First-principles data

monoclinic HfO2 (P21/c), P on O's site, on the O site with 4 Hf neighbours at a mean 2.20 Å, net spin 0 μB at charge +3 and 1 μB at charge +2, in a metastable form at charge +2 by DD-r2SCAN (remark: it has rearranged away from the named sites; one charge is never the lowest (negative U); such values missed their lab check) → E_rel (q = +3, from the q = +2 geometry) 1.23 eV, Huang–Rhys factor for lattice relaxation after the charge-state change +2 → +3, evaluated in charge state +3 41, effective harmonic phonon energy of the q = +3 potential energy curve in the +3/+2 configuration coordinate diagram 25 meV, E_rel (q = +2, from the q = +3 geometry) 1.09 eV, Huang–Rhys factor for lattice relaxation after the charge-state change +3 → +2, evaluated in charge state +2 34, effective harmonic phonon energy of the q = +2 potential energy curve in the +3/+2 configuration coordinate diagram 26 meV